DFT results

r²SCAN+rVV10 predicts that HgK6Se4 [P63mc, #186] has a mean Bader atomic volume of potassium of 22.9 Å3, a mean Bader atomic volume of mercury of 25.7 Å3 and a mean Bader atomic volume of selenium of 46.0 Å3.
r²SCAN+U predicts that CrMg30CaO32 [P4/mmm, #123] has a mean Bader atomic volume of calcium of 9.8 Å3, a mean Bader atomic volume of magnesium of 4.5 Å3, a mean Bader atomic volume of chromium of 9.3 Å3 and a mean Bader atomic volume of oxygen of 14.2 Å3.